crystal; case; method; remark; log10 prefactor (s⁻¹, incl. ZPE term, 900 °C)
hydrogenated amorphous silicon carbide (SiC:H) with 42% H (modelled as Si40C44H60); reaction Si-CH3 + NH3 → Si-NH2 + CH4 of one molecule with one Si-CH3 bond, at one 1.88 Å bond picked as typical, with the attacked Si bonded to 4 C, and the leaving C to 3 H and 1 Si at angles of 106°, 108° and 120° to the bond; transition-state theory on r²SCAN+rVV10; "not checked against measurements; the glass is a bond-switching model; no tunnelling or back reaction"; 13.1